| Crystal | Symmetry | Case | Functional | Remark | Result |
|---|---|---|---|---|---|
| Rb1 Ru1 S2 | C2/c | at 3 GPa | DFT (PBEsol) | doubtful: the average over energy may be far from the value at the Fermi level itself, and can even change the other way | density of states within about 0.2 eV of the Fermi energy 0.553 states/eV per atom |
| Fe5 Ga2 Si1 | I4/mmm | - | DFT (r2SCAN) | - | density of states within about 0.2 eV of the Fermi energy 0.971 states/eV per atom; spin polarization ratio near the Fermi energy -49.10 %; highest spin magnetic moment among all atomic sites 2.559 μ_B |
| Ag8Zr | I4/mmm | - | vdW-DF-cx | - | density of states within about 0.2 eV of the Fermi energy 0.651 states/eV per atom |
| RuCuAl3 | I4mm | - | DFT (LDA) | - | density of states within about 0.2 eV of the Fermi energy 0.241 states/eV per atom |
| O | I4/mmm | - | TPSS | - | density of states within about 0.2 eV of the Fermi energy 0.387 states/eV per atom; average band velocity magnitude at E_F 5.598 10⁵ m/s |
| Ru1 W2 | Cmcm | - | hybrid DFT (HSE06) | - | density of states within about 0.2 eV of the Fermi energy 0.625 states/eV per atom |
| Al3 Rh4 W1 | I4/mmm | - | WC | - | density of states within about 0.2 eV of the Fermi energy 0.876 states/eV per atom |
| Au1 Co1 Mg4 Rh2 | R-3m | - | PBEsol+SOC | - | density of states within about 0.2 eV of the Fermi energy 0.646 states/eV per atom; highest spin magnetic moment among all atomic sites 0.822 μ_B; highest atom-resolved orbital moment m_L in absolute value 0.103 μ_B |
| Ir1 Pd3 Si4 Zr2 | P-4m2 | - | DFT (PBEsol) | - | density of states within about 0.2 eV of the Fermi energy 0.278 states/eV per atom |
| Ba1 O2 Ta1 | C2/m | - | HSE12 | - | density of states within about 0.2 eV of the Fermi energy 0.466 states/eV per atom; average band velocity magnitude at E_F 4.632 10⁵ m/s |
| Co1 Cu6 | Fmmm | - | DFT (r2SCAN) | - | density of states within about 0.2 eV of the Fermi energy 0.397 states/eV per atom; spin polarization ratio near the Fermi energy -25.73 %; highest spin magnetic moment among all atomic sites 1.961 μ_B |
| Cu1 Sc2 Ti1 | P4/mmm | - | DFT (LDA) | - | density of states within about 0.2 eV of the Fermi energy 1.176 states/eV per atom; average band velocity magnitude at E_F 2.407 10⁵ m/s |